Calculated properties

We ran DFT (r2SCAN) on ordered SnS$_{0.25}$Se$_{0.25}$Te$_{0.5}$ (Cmmm, No. 65) and found that its density is 5.947 g/cm^3, its mean nearest-neighbour (NN) spacing is 3.025 Å, its length of lattice vector a is 8.717 Å, its b is 12.35 Å, its unit-cell parameter c is 4.363 Å and its Sn-site bond length averaged over the 6 nearest neighbours is 3.086 Å.
We ran DFT (PBEsol) on V$_{2}$Co$_{3}$Pd (C2, No. 5) and found that its density is 9.142 g/cm^3, its mean nearest-neighbour (NN) spacing is 2.494 Å, its length of lattice vector a is 4.368 Å, its b is 7.761 Å, its unit-cell parameter c is 4.348 Å and its conventional unit-cell parameter β is 108.4 deg.
When Mg$_{2}$Ga$_{2}$Sn$_{3}$ (P-1, No. 2) is calculated with DFT (PBEsol), the density is 5.552 g/cm^3, the mean nearest-neighbour (NN) spacing is 2.852 Å, the length of lattice vector a is 3.374 Å, the b is 6.432 Å and the unit-cell parameter c is 8.228 Å.
When Y$_{3}$CoAg$_{2}$ (P4/mmm, No. 123) is calculated with DFT (r2SCAN), the density is 6.703 g/cm^3, the mean nearest-neighbour (NN) spacing is 3.047 Å, the length of lattice vector a is 3.495 Å, the unit-cell parameter c is 10.98 Å and the Co-site bond length averaged over the 8 nearest neighbours is 2.968 Å.
We ran DFT (r2SCAN) on ordered PbS$_{0.2}$Se$_{0.4}$Te$_{0.4}$ (R3m, No. 160) and found that its density is 7.955 g/cm^3, its mean nearest-neighbour (NN) spacing is 3.110 Å, its length of lattice vector a is 4.441 Å and its unit-cell parameter c is 108.6 Å.
We ran DFT (PBEsol) on Y$_{4}$GeAsSe$_{2}$ (P2/m, No. 10) and found that its density is 5.775 g/cm^3, its mean nearest-neighbour (NN) spacing is 2.848 Å, its length of lattice vector a is 7.043 Å, its b is 4.065 Å, its unit-cell parameter c is 7.044 Å and its conventional unit-cell parameter β is 109.5 deg.
We ran DFT (r2SCAN) on Al$_{7}$N$_{2}$P$_{5}$ (I-4m2, No. 119) and found that its density is 2.598 g/cm^3, its mean nearest-neighbour (NN) spacing is 2.193 Å, its length of lattice vector a is 3.665 Å, its unit-cell parameter c is 35.37 Å and its Al-site bond length averaged over the 4 nearest neighbours is 2.237 Å.
We ran DFT (PBEsol) on CrFe$_{3}$ (Pmmn, No. 59) and found that its density is 8.979 g/cm^3, its mean nearest-neighbour (NN) spacing is 2.404 Å, its length of lattice vector a is 3.899 Å, its b is 4.899 Å, its unit-cell parameter c is 4.251 Å and its Fe-site bond length averaged over the 12 nearest neighbours is 2.430 Å.
We ran hybrid DFT (HSE06) on Ag$_{3}$ClI$_{2}$ (Imm2, No. 44) and found that its density is 5.121 g/cm^3, its mean nearest-neighbour (NN) spacing is 2.716 Å, its length of lattice vector a is 4.568 Å, its b is 13.69 Å, its unit-cell parameter c is 6.356 Å and its average distance from the Ag site to its first coordination shell is 2.661 Å.
We ran DFT (r2SCAN) on NiCuAl$_{2}$ (Imm2, No. 44) and found that its density is 5.772 g/cm^3, its mean nearest-neighbour (NN) spacing is 2.484 Å, its length of lattice vector a is 2.737 Å, its b is 7.813 Å, its unit-cell parameter c is 4.741 Å and its Cu-site bond length averaged over the 12 nearest neighbours is 2.632 Å.
When AgGaSeSO8 (C2/m) (C2/m order with 0% unlike pairs) is calculated with DFT (r2SCAN), the density is 4.503 g/cm^3, the mean nearest-neighbour (NN) spacing is 1.661 Å, the length of lattice vector a is 16.30 Å, the b is 5.284 Å, the unit-cell parameter c is 8.040 Å and the conventional unit-cell parameter β is 117.5 deg.
When HfAgF$_{6}$ (P4/mmm, No. 123) (P4/mmm order with 67% unlike pairs) is calculated with DFT (PBEsol), the density is 4.525 g/cm^3 and the mean nearest-neighbour (NN) spacing is 1.990 Å.
When V$_{5}$Mn$_{4}$Cu (P4/mmm, No. 123) is calculated with DFT (r2SCAN), the density is 7.541 g/cm^3, the mean nearest-neighbour (NN) spacing is 2.470 Å, the length of lattice vector a is 2.867 Å, the unit-cell parameter c is 14.41 Å and the average distance from the V site to its first coordination shell is 2.618 Å.
We ran DFT (PBEsol) on ZrIrAl (P-62m, No. 189) and found that its density is 10.09 g/cm^3, its mean nearest-neighbour (NN) spacing is 2.649 Å, its length of lattice vector a is 7.087 Å, its unit-cell parameter c is 3.524 Å and its Zr-site bond length averaged over the 15 nearest neighbours is 3.116 Å.
When Ca$_{3}$In$_{3}$Sn$_{2}$VO$_{14}$ (P321, No. 150) is calculated with DFT (r2SCAN), the density is 4.946 g/cm^3, the mean nearest-neighbour (NN) spacing is 2.005 Å, the length of lattice vector a is 8.465 Å, the unit-cell parameter c is 5.286 Å and the In-site bond length averaged over the 4 nearest neighbours is 2.090 Å.
We ran HSE06+D3 on 1T-HfS$_{2}$ and found that its density is 5.908 g/cm^3, its mean nearest-neighbour (NN) spacing is 2.532 Å, its length of lattice vector a is 3.616 Å, its unit-cell parameter c is 6.022 Å and its minimum Hf–neighbor distance d$_{min}$ is 2.532 Å. As measured, it has a density of 6.18 g/cm³ (pycnometry) and a = 3.62, c = 5.82 Å (CdI2 type).
We ran DFT (r2SCAN) on Co$_{2}$Zn$_{2}$GaSn (Amm2, No. 38) and found that its density is 7.735 g/cm^3, its mean nearest-neighbour (NN) spacing is 2.444 Å, its length of lattice vector a is 4.262 Å, its b is 5.355 Å, its unit-cell parameter c is 8.223 Å and its Ga-site bond length averaged over the 6 nearest neighbours is 2.529 Å.
We ran DFT (r2SCAN) on PbSn2Cd2Te5 (I4mm) and found that its density is 6.968 g/cm^3, its mean nearest-neighbour (NN) spacing is 3.061 Å, its length of lattice vector a is 4.466 Å, its unit-cell parameter c is 31.25 Å and its Cd-site bond length averaged over the 6 nearest neighbours is 3.114 Å.
We ran DFT (PBEsol) on MgY5Mn3Ni3 (Imm2) and found that its density is 5.891 g/cm^3, its mean nearest-neighbour (NN) spacing is 2.859 Å, its length of lattice vector a is 4.753 Å, its b is 14.31 Å, its unit-cell parameter c is 6.712 Å and its Y-site bond length averaged over the 14 nearest neighbours is 3.114 Å.
We ran DFT (r2SCAN) on TiCo2IrSi5 (P3m1) and found that its density is 6.585 g/cm^3, its mean nearest-neighbour (NN) spacing is 2.331 Å, its length of lattice vector a is 3.867 Å, its unit-cell parameter c is 9.705 Å and its Ir-site bond length averaged over the 8 nearest neighbours is 2.474 Å.
We ran DFT (r2SCAN) on ordered GaSb$_{0.5}$P$_{0.5}$As (P3m1, No. 156) and found that its density is 4.864 g/cm^3, its mean nearest-neighbour (NN) spacing is 2.477 Å, its length of lattice vector a is 3.953 Å, its unit-cell parameter c is 22.31 Å and its Sb-site bond length averaged over the 4 nearest neighbours is 2.828 Å.
When Cu4ZrSnO6 (Cm) is calculated with DFT (r2SCAN), the density is 6.117 g/cm^3, the mean nearest-neighbour (NN) spacing is 1.968 Å, the length of lattice vector a is 5.811 Å, the b is 9.585 Å, the unit-cell parameter c is 5.657 Å and the conventional unit-cell parameter β is 105.2 deg.
We ran DFT (r2SCAN) on YSc$_{2}$Te$_{3}$ (P-3m1, No. 164) and found that its density is 5.795 g/cm^3, its mean nearest-neighbour (NN) spacing is 2.973 Å, its length of lattice vector a is 4.227 Å, its unit-cell parameter c is 10.40 Å and its Te-site bond length averaged over the 6 nearest neighbours is 2.994 Å.
When YScCS (P6$_{3}$mc, No. 186) is calculated with DFT (r2SCAN), the density is 4.279 g/cm^3, the mean nearest-neighbour (NN) spacing is 2.489 Å, the length of lattice vector a is 3.583 Å, the unit-cell parameter c is 12.42 Å and the S-site bond length averaged over the 6 nearest neighbours is 2.759 Å.